Formula, Symmetry, Functional, Remark, ΔE_mix vs. Fm-3m ScS and Fm-3m PbS [meV atom⁻¹]
ScPb3S4, "Pm-3m, no. 221", GGA-PBEsol, doubtful: the cell and its end members may not have kept one structure, 185.2